Computed values

1. PtSbSe in P3m1, (11-20) surface, 15.5 Å film: r²SCAN+SOC mean density of states in a window of roughly ±0.2 eV centred on E_F 0.319 states/eV per atom
2. ordered Ge0.5SiSn0.5C in P6_3mc, arsenic-on-tin substitution (AsSn), 1 in 8: r2SCAN meta-GGA lattice constant a 3.491 Å, unit-cell parameter c 17.55 Å, mean dopant–neighbour distance over the 4 closest atoms 2.028 Å, per-atom volume change ΔV/V_0 -0.876 %
3. ScBi2SbSe6, As substituting for Se (site 2 of 6) in a sheet, 1 in 24: DFT-LDA theoretical widest band gap in the vicinity of the Fermi level 0.893 eV, theoretical energy of the lowest unoccupied state relative to the highest occupied state 0.000 eV
4. In4GaAl2As7 in R3m, neutral F interstitial, 42-atom cell: HSE06 hybrid DFT theoretical widest band gap in the vicinity of the Fermi level 0.231 eV, theoretical energy of the lowest unoccupied state relative to the highest occupied state 0.000 eV
5. TiCrC2 in P6_3/mmc, neutral vacant carbon site (VC), 32-atom cell: HSE06 hybrid DFT mean density of states in a window of roughly ±0.4 eV centred on E_F 0.223 states/eV per atom
6. InRhO3 in Pnma: MACE-MPA-0+D3(BJ) (machine-learned potential) volume 11.3 Å³ per atom
7. In5GaSb6 (1 0 0) in C2, 20.5 Å film: DFT (PBEsol) theoretical E_g 0.27 eV
8. Cs3RhF6 in R-3, potassium-on-cesium substitution (KCs) (site 1 of 2), 1 in 9: DFT (PBEsol) lattice constant a 6.584 Å, unit-cell parameter c 15.99 Å, mean dopant–neighbour distance over the 6 closest atoms 2.568 Å, per-atom volume change ΔV/V_0 -3.820 %
9. Ba3SiO5 in I4/mcm, Rh substituting for Si, 1 in 4: r2SCAN meta-GGA ΔE_sub 9.29 eV
10. Ti5Nb2C6N in P1, neutral nitrogen-on-carbon antisite defect (NC) (site 4 of 6), 28-atom cell, from the pure elements: DFT (PBEsol) formation energy -1.75 eV
11. Ca8AuBi5 in I-4, neutral C interstitial, 28-atom cell, from the pure elements: optB86b-vdW (remark: doubtful: it includes the strain energy of another functional's geometry) formation energy 2.95 eV
12. PdNi2Al3 in P4/mmm: vdW-DF-cx (remark: doubtful: it includes the strain energy of another functional's geometry) formation enthalpy -0.73 eV/atom
13. LaBi2O4I in P4/mmm, lead-on-bismuth substitution (PbBi), 1 in 8: TASK total magnetization of the cell 0.923 Bohr magnetons, largest local magnetic moment (spin contribution) 0.096 Bohr magnetons
14. TiMo2S6 in Cm, vanadium-on-molybdenum substitution (site 2 of 2), 1 in 6: r2SCAN meta-GGA (remark: doubtful: it includes the strain energy of another functional's geometry) ΔE_sub -0.16 eV
15. Sn2SSe in R3m, neutral Se vacancy, 28-atom cell, from the pure elements: HSE06 hybrid DFT (remark: doubtful: it includes the strain energy of another functional's geometry) formation energy 1.81 eV
16. NiCN2 in Cmcm, phosphorus-on-nitrogen substitution (PN), 1 in 16: HSE06 hybrid DFT (remark: doubtful: it includes the strain energy of another functional's geometry) ΔE_sub 2.70 eV